We ran HSE06 on H_i in the interface region of Al2O3 on In-terminated InAs(001) (2.1 Å into the InAs from interface 2, the lower cation-terminated (001) face of InAs against Al2O3, bonded to 1 As at charge +1, bonded to 1 In at charge -1) (remark: one site in one model; one charge is only metastable; includes a wider rearrangement of the stack; not converged with the cell's size; a charge may be bound only by the small cell; this method missed its lab check) and found that its E(+1/0) − E_V, with E_V of InAs is 1.04 eV, its CTL (+1/0) depth below the InAs CBM is -0.79 eV, its (+1/0) charge transition level above the VBM of amorphous Al2O3 is 2.86 eV, its E_c − E(+1/0), amorphous Al2O3 is 2.58 eV, its E(0/-1) − E_V, with E_V of InAs is 0.35 eV and its CTL (0/-1) depth below the InAs CBM is -0.10 eV. We ran HISS on In-site As near the HfO2/InAs(001) interface with indium-terminated InAs (0.9 Å deep in InAs from its bottom cation-terminated (001) interface with HfO2 (interface 2), site with 2 As and 2 O nearest neighbors) (remark: one site in one model; one charge is only metastable; the same calculation in HSE06 missed its lab check) and found that its E(+2/+1) − E_V, with E_V of InAs is 0.94 eV, its E(+2/0) − E_V, with E_V of InAs is 0.84 eV and its E(+1/0) − E_V, with E_V of InAs is 0.74 eV.